Simulation summary

formula, system, functional, remark, frozen-geometry removal energy E_rem of neutral Br [eV]
initially clean Ge(100)-p(2×2) (asymmetric dimers) with 4.7 Br/nm² added, "recoil ejection of Br from the surface, outermost Br atom with 1 Br-Ge bond to the surface, recoil along the outward surface normal, 1.28 nm² cell, 0 K", PBEsol on r2SCAN geometries, the same calculation in r2SCAN missed its lab check on differences between elements' cohesive energies, 3.23